First-principles data

| Formula | Symmetry | Case | Method | Remark | Average electron effective mass [mₑ] |
|---|---|---|---|---|---|
| Ca2AgAu3Ge2S4Se4 | P2 | - | PBEsol+D3(BJ) | - | 0.33 |
| monoclinic Al$_{2}$Si$_{2}$S$_{5}$O | Cm, No. 8 | - | GGA-PBEsol | doubtful | 0.59 |
| trigonal ThPbBr$_{6}$ | P$\bar{3}$1c, No. 163 | - | MS1 | - | 1.44 |
| tetragonal Bi$_{2}$O$_{2}$BrI | P4mm, No. 99 | 2D slab, 2 layers | HSEsol | - | 0.23 |
| monoclinic Rb$_{2}$BaCd$_{2}$Se$_{2}$S$_{2}$ | Cm, No. 8 | - | AK13 | - | 0.70 |
| K2CdSnS4 | I-4 | - | vdW-DF2 | - | 0.32 |
| CoAsO4 | C2/m | - | r2SCAN meta-GGA | - | 1.10 |
| monoclinic PdGeSe$_{3}$ | C2/m, No. 12 | - | mTASK | - | 0.46 |